Computed values

Task: estimate the HSE result for a hafnium atom occupying an aluminum lattice site complexed with a beryllium atom occupying an aluminum lattice site in wurtzite aluminum nitride (space group No. 186) (charge -1, spin 1/2, about C1 symmetry, nucleus: Al with 4 N at 1.87 to 1.92 Å, 2.97 Å from the atom with the most spin) (remark: the isotropic part lacks core polarization).
Answer: isotropic ²⁷Al hyperfine coupling a 3.50 MHz and axial ²⁷Al hyperfine coupling b (A∥ = a + 2b) 6.01 MHz

Task: estimate the HSE result for a zirconium atom occupying an aluminum lattice site complexed with a zinc atom occupying an aluminum lattice site in sapphire (alumina) (charge +1, spin 1/2, about C1 symmetry, nucleus: Al with 6 O at 1.85 to 2.02 Å, 2.02 Å from the atom with the most spin) (remark: the isotropic part lacks core polarization).
Answer: isotropic ²⁷Al hyperfine coupling a -9.06 MHz and axial ²⁷Al hyperfine coupling b (A∥ = a + 2b) 0.80 MHz